Formula  Case  Method  Remark  Result
a-HfO2 (6.7 OH/nm²)  reaction Hf(NMe2)4 → HfC8H24N4(H)* (in which the surface's O-H bond parts, with what it took from the surface in brackets; Hf(NMe2)4 = tetrakis(dimethylamido)hafnium) at a full inhibitor layer of benzenethiol (bound by PhSH + OH* → C6H5S* + H2O; 4.2 per nm²), supercell area of 1.19 nm²  r²SCAN+rVV10  an unconfirmed saddle; one patch of a glass that a learned potential made; other bonds change too  Bader partial charge on the reacting O atom in the transition-state structure -1.31 e; Bader partial charge on the reacting H atom in the transition-state structure 0.58 e; Bader partial charge on the reacting N atom in the transition-state structure -1.20 e
a-SiO2 (4.1 OH/nm²)  reaction C8H11O2Si* + H* → C6H6 + C2H6O2Si* at a full inhibitor layer of trimethoxy(phenyl)silane (bound by SiPh(OMe)3 + H* → SiC8H11O2* + CH4O; 2.1 per nm²), supercell area of 1.45 nm²  r²SCAN+rVV10  one patch of a glass that a learned potential made; the slab has a lower form  Bader partial charge on the reacting O atom in the transition-state structure -1.56 e; Bader partial charge on the reacting H atom in the transition-state structure 0.20 e; Bader partial charge on the reacting Si atom in the transition-state structure 3.21 e; Bader partial charge on the reacting C atom in the transition-state structure -0.45 e
a-Al2O3 (7.2 OH/nm²)  reaction O-[C3H9Si]* + Ru(EtCp)2 → O-Ru(EtCp)* + [C3H9Si]EtCp (Ru(EtCp)2 = bis(ethylcyclopentadienyl)ruthenium) at a full inhibitor layer of (dimethylamino)trimethylsilane (bound by SiMe3(NMe2) + H* → SiC3H9* + C2H7N; 2.7 per nm²), less one molecule per cell,, supercell area of 1.11 nm²  r²SCAN+rVV10  one patch of a glass that a learned potential made; the slab has a lower form  Bader partial charge on the reacting O atom in the transition-state structure -1.59 e; Bader partial charge on the reacting Si atom in the transition-state structure 2.92 e; Bader partial charge on the reacting Ru atom in the transition-state structure 0.81 e; Bader partial charge on the reacting C atom in the transition-state structure -0.35 e
Cu2O(100) with 5.6 bridging OH per nm² (a model of copper's native oxide)  reaction O-H* + RuCp2 → O-Ru(C5H5)* + CpH (RuCp2 = bis(cyclopentadienyl)ruthenium), 1.43 nm² cell  r²SCAN+rVV10  -  Bader partial charge on the reacting O atom in the transition-state structure -1.11 e; Bader partial charge on the reacting H atom in the transition-state structure 0.38 e; Bader partial charge on the reacting Ru atom in the transition-state structure 0.79 e